formula, space group, system, method, remark, net magnetic moment [μB per atom]
Sr₂TiRuO₆, "P4/mbm, No. 127", -, TPSS, -, 0.20
CoCd₃O₄, "Pm, No. 6", -, r²SCAN, -, 0.00
LiCuO2, R-3m, -, PBEsol0, not the ground state, 0.50
CoRh₂O₄, "Fd-3m, No. 227", at p = 6 GPa, r²SCAN, -, 0.43
HfVN2, Imm2, -, revPBE, -, 0.22
Pb₂FeSnO₆, "P4/mmm, No. 123", -, r²SCAN, -, 0.40
K₂Co₆O₇, "Pnnm, No. 58", -, PBE+U, -, 0.00
LiFeHfO₄, "I-4m2, No. 119", -, PBEsol+U, -, 0.00
CsCl-type FeAl, -, -, PBEsol, -, 0.35
VSnS₂Se₂, "P-6m2, No. 187", at p = 6 GPa, r2SCAN+rVV10, -, 0.15
CaFe2S4, I41/amd, at 6 GPa, revPBE, -, 0.00
GdYV2O8, I-4m2, -, PBE, -, 0.58
VWO₅, "I4mm, No. 107", -, r²SCAN, doubtful, 0.14
CuMnO₂, "P-1, No. 2", -, PBEsol, -, 0.00
Mo₆Co₇ mu phase, -, "(0001) biaxial strain, ε = +1.6%", WC, -, 0.15
Co₃Pd, "P-3m1, No. 164", -, LDA, -, 1.31
ZrVCl6, Fm-3m, -, PBEsol, not the ground state, 0.38
YMn₄Si₄, "P4₂/n, No. 86", -, PBE, -, 0.11
MnVO4, Cmmm, -2% biaxial strain in the (001) plane, PBE, -, 0.64
Sr2GaMnO5F, Pmmm, +1.5% shear strain between [100] and [001], HSE06, not the ground state, 0.30
CuFeC2O6, R-3, -2.25% biaxial strain in the (0001) plane, WC, -, 0.50
RuCo₃Si₄, "R3, No. 146", "(0001) biaxial strain, ε = +1.5%", LDA, -, 0.00
Mn3Co3Ga2, P-4m2, -, PBEsol, -, 1.38
RbScCuN₂, "P-4m2, No. 115", "[100], [001] shear strain component = +3.6%", PBE, -, 0.13
Sr3FeGe2O8, C2/c, -, PBE+U, -, 0.29
Eu₅Ni₂B₆, "R-3m, No. 166", -, PBE+U, -, 2.83
Bi₂RuFeO₆, "R3, No. 146", "(0001) biaxial strain, ε = -1.2%", WC, -, 0.40
RuPBr, "P-6m2, No. 187", at p = 1 GPa, LDA, -, 0.31
Fe₂Si₂O₇, "C2/c, No. 15", -, PBE+U, -, 0.00
ordered FeSe₀.₅Te₀.₅, "P-6m2, No. 187", uniaxially strained by -1.5% along [1-100], PBEsol, -, 0.80
TiVO₄, "Pmn2₁, No. 31", "[001], [100] shear strain component = +2.25%", PBEsol, -, 0.17
Sc2Ni2N3Cl3, P-6m2, -, LDA, -, 0.20